formula; system; theory; remark; result
amorphous HfO2 with 6.7 OH per nm²; O atom (bonded to C and Si, and to Hf of the surface) of intact adsorbed SiMe3(OMe), coverage 0.84 per nm²; r²SCAN ΔSCF on r²SCAN+rVV10 geometries; "its lab check passed, but had no case like this; one small patch, and a learned potential made the glass"; "O 1s BE (vs. E_vac of the adsorbate-free surface, one-point calibration to experiment) 537.35 eV; ΔBE(O 1s) vs. the substrate peak 3.00 eV; O 1s CLS in the initial-state approximation, relative to the substrate peak 1.88 eV; O 1s final-state shift vs. the substrate line 1.12 eV"
(101) surface of α-cristobalite SiO₂ with a single-silanol density of 4.9 nm⁻²; "O atom (in Cl3GaHHfO2; bonded to H and Ga; accepting an H bond from O) of the adsorbed product of the step Ga-O-H* + HfCl4 → Ga-O-HfCl3* + HCl (earlier: GaMe3 binds at O-H and loses Me as CH4, then H2O replaces the grafted group's Me with OH, releasing CH4 (twice)), coverage 0.61 per nm²"; HSE06 ΔSCF on r²SCAN+rVV10 geometries; "its lab check passed, but had no case like this; the product may have lower forms"; "O 1s BE (vs. E_vac of the adsorbate-free surface, one-point calibration to experiment) 537.84 eV; ΔBE(O 1s) vs. the substrate peak -0.11 eV"